Formula  Space group  Functional  Result
Sm$_2$PdAs$_2$  No. 194  r2SCAN meta-GGA  lowest principal value of ρ$_e$-ph at 300 K from the r2SCAN functional 88.55 μΩ-cm
TiMo$_7$  No. 123  r2SCAN meta-GGA  lowest principal value of ρ$_e$-ph at 300 K from the r2SCAN functional 6.46 μΩ-cm; r2SCAN electrical resistivity anisotropy ratio (max/min) 1.05; Ziman resistivity ρ$_e$-ph at T = 77 K (r²SCAN) 0.65 μΩ-cm; phonon-limited temperature coefficient of resistivity α (r2SCAN, 300 K) 0.388 % per K; electron transport lifetime τ$_{tr}$ at 300 K (Drude model, r2SCAN) 16.3 fs; r2SCAN plasma frequency 6.76 eV
Ti$_5$Al$_2$C$_3$  No. 166  r2SCAN meta-GGA  lowest principal value of ρ$_e$-ph at 300 K from the r2SCAN functional 11.12 μΩ-cm
Nb$_2$PdAl$_3$  No. 194  r2SCAN meta-GGA  lowest principal value of ρ$_e$-ph at 300 K from the r2SCAN functional 8.50 μΩ-cm
NdCoSi$_3$  No. 107  r2SCAN meta-GGA  lowest principal value of ρ$_e$-ph at 300 K from the r2SCAN functional 22.79 μΩ-cm
Hf4ZnN2  Cmcm  r2SCAN meta-GGA  lowest principal value of ρ$_e$-ph at 300 K from the r2SCAN functional 18.12 μΩ-cm; r2SCAN electrical resistivity anisotropy ratio (max/min) 2.15; Ziman resistivity ρ$_e$-ph at T = 77 K (r²SCAN) 3.97 μΩ-cm; phonon-limited temperature coefficient of resistivity α (r2SCAN, 300 K) 0.389 % per K; electron transport lifetime τ$_{tr}$ at 300 K (Drude model, r2SCAN) 13.8 fs; r2SCAN plasma frequency 3.61 eV
Ti$_6$SiN$_4$  No. 63  r2SCAN meta-GGA  lowest principal value of ρ$_e$-ph at 300 K from the r2SCAN functional 46.22 μΩ-cm
SrLa2Ga6  P6/mmm  r2SCAN meta-GGA  lowest principal value of ρ$_e$-ph at 300 K from the r2SCAN functional 79.47 μΩ-cm; r2SCAN electrical resistivity anisotropy ratio (max/min) 1.34; Ziman resistivity ρ$_e$-ph at T = 77 K (r²SCAN) 18.37 μΩ-cm; phonon-limited temperature coefficient of resistivity α (r2SCAN, 300 K) 0.344 % per K; electron transport lifetime τ$_{tr}$ at 300 K (Drude model, r2SCAN) 5.8 fs; r2SCAN plasma frequency 3.11 eV
SrRh2P2  I4/mmm  r2SCAN meta-GGA  lowest principal value of ρ$_e$-ph at 300 K from the r2SCAN functional 34.40 μΩ-cm; r2SCAN electrical resistivity anisotropy ratio (max/min) 1.30; Ziman resistivity ρ$_e$-ph at T = 77 K (r²SCAN) 5.83 μΩ-cm; temperature coefficient of resistivity (TCR) due to electron-phonon scattering at 300 K 0.370 % per K; electron transport lifetime τ$_{tr}$ at 300 K (Drude model, r2SCAN) 6.9 fs; r2SCAN plasma frequency 4.35 eV
Pd$_2$In$_3$  No. 164  r2SCAN meta-GGA  lowest principal value of ρ$_e$-ph at 300 K from the r2SCAN functional 7.74 μΩ-cm; r2SCAN electrical resistivity anisotropy ratio (max/min) 1.53; Ziman resistivity ρ$_e$-ph at T = 77 K (r²SCAN) 1.72 μΩ-cm; phonon-limited temperature coefficient of resistivity α (r2SCAN, 300 K) 0.347 % per K; electron transport lifetime τ$_{tr}$ at 300 K (Drude model, r2SCAN) 16.6 fs; r2SCAN plasma frequency 5.81 eV
Na$_2$ZrN$_2$  No. 164  r2SCAN meta-GGA  lowest principal value of ρ$_e$-ph at 300 K from the r2SCAN functional 20.74 μΩ-cm
CaNiSi$_2$  No. 63  r2SCAN meta-GGA  lowest principal value of ρ$_e$-ph at 300 K from the r2SCAN functional 14.10 μΩ-cm
Y$_3$Bi$_2$Te  No. 71  r2SCAN meta-GGA  lowest principal value of ρ$_e$-ph at 300 K from the r2SCAN functional 22.85 μΩ-cm
rock-salt NdSe  No. 225  r2SCAN meta-GGA  lowest principal value of ρ$_e$-ph at 300 K from the r2SCAN functional 30.73 μΩ-cm
hexagonal WC  P-6m2  r2SCAN meta-GGA  lowest principal value of ρ$_e$-ph at 300 K from the r2SCAN functional 12.70 μΩ-cm; r2SCAN electrical resistivity anisotropy ratio (max/min) 1.01; Ziman resistivity ρ$_e$-ph at T = 77 K (r²SCAN) 0.82 μΩ-cm; phonon-limited temperature coefficient of resistivity α (r2SCAN, 300 K) 0.527 % per K; electron transport lifetime τ$_{tr}$ at 300 K (Drude model, r2SCAN) 39.0 fs; r2SCAN plasma frequency 3.13 eV
ScIrSi  Pnma  r2SCAN meta-GGA  lowest principal value of ρ$_e$-ph at 300 K from the r2SCAN functional 60.25 μΩ-cm